First-principles data

rev-vdW-DF2 run on an adlayer of CHC on Sc/Si-terminated ScSi(010) (axes c < a < b), 1.16 nm² cell (remark: not checked against measurements) finished: adlayer formation energy per adsorbate at 0.9/nm², with gaseous CH₄ and H₂ as reference states = 2.98 eV, adlayer formation energy per adsorbate at 1.7/nm², with gaseous CH₄ and H₂ as reference states = 2.92 eV, adlayer formation energy per adsorbate at 2.6/nm², with gaseous CH₄ and H₂ as reference states = 3.09 eV, adlayer formation energy per adsorbate at 4.3/nm², with gaseous CH₄ and H₂ as reference states = 3.26 eV, adlayer formation energy per adsorbate at 5.2/nm², with gaseous CH₄ and H₂ as reference states = 3.31 eV, adlayer formation energy per adsorbate at 6.0/nm², with gaseous CH₄ and H₂ as reference states = 3.35 eV
rev-vdW-DF2 run on (CH₃)₃CNH₂(ads) on Co(0001) finished: ΔZPE_ads = 0.04 eV, total net Bader charge summed over the adsorbate atoms = 0.07 e, change in work function due to adsorption of one adsorbate per 0.85 nm² = -1.39 eV, highest harmonic vibrational frequency of the adsorbate = 3334 cm-1
ωB97M-V//ωB97X-D3(BJ) run on gas-phase DEA channel SeH(CF₃) + e⁻ → SeH + CF₃⁻ (remark: not checked against measurements) finished: thermodynamic threshold (T = 0 K) = 0.90 eV
r2SCAN run on Al on the W site at the coincidence interface between tetragonal WSi₂(110) and Ti-terminated TiN(111), one solute atom per 0.71 nm², matched at 4:9 surface cells, rotated by 0.2°, TiN strained by 1.2% and 0.4% (remark: this method missed its lab check; an idealized interface, with no sites tried inside the TiN; the conductor would break within itself first) finished: Rice-Wang ΔW_sep per solute, solute retained on the cleaved TiN surface (< 0 embrittling) = -0.05 eV, change in interfacial work of separation ΔW_sep per area, solute on the TiN side after fracture = -0.01 J/m²
LDA on r2SCAN+rVV10 geometries run on 180° wall between polar domains on the (112̄0) plane of wurtzite Ga₀.₇₅₀Sc₀.₂₅₀N, the armchair inversion boundary, one random arrangement of 240 sites (remark: not checked against measurements) finished: DW energy = 294 mJ/m², average domain wall migration barrier per unit area for a one-step advance of a flat wall = 211 mJ/m²
r2SCAN+rVV10 run on Si(111) covered by 1 ML F (one per top Si atom), etch step (*Si)SiF3 + F2(g) → *SiF + SiF4(g) (F2 breaking the last Si-Si back bond; once the site has reacted with 2 F2), 1.15 nm² cell (remark: an adsorbed atom starts beneath the surface; other bonds change too; the etchant has already bound at the start; the saddle may be that of another motion) finished: zero-point correction to the activation barrier (from an intermediate) = -0.04 eV, zero-point contribution to the energy of the transition state above the separated reactants = 0.02 eV
transition-state theory on r2SCAN+rVV10 run on amorphous Al₂O₃ with 7.2 OH/nm², SiCl4 adsorbed, 1.11 nm² cell (remark: not checked against measurements; includes a surface proton's move; one patch of a glass that a learned potential made; the slab has a lower form) finished: Arrhenius Ea for molecular desorption at 250 °C = 0.76 eV, log10 of the pre-exponential factor for molecular desorption in s⁻¹ at 250 °C = 16.9, log10 of the molecular desorption rate constant in s⁻¹ at 150 °C = 7.8, log10 of the molecular desorption rate constant in s⁻¹ at 250 °C = 9.6, log10 of the molecular desorption rate constant in s⁻¹ at 350 °C = 10.7, log10 of the molecular desorption rate constant in s⁻¹ at 450 °C = 11.6
optB88-vdW//rev-vdW-DF2 run on reaction Ru(tmm)(CO)2* → Ru(tmm)(CO)* + CO* on Al-terminated RuAl(100), tmm: trimethylenemethane (remark: the same calculation in rev-vdW-DF2 missed its lab check; a bond is so stretched that an adsorbate may be little more than its pieces; the barrier may be far too high, as the path may not begin at the reactant's lowest pose) finished: Ea from the adsorbed reactant = 1.34 eV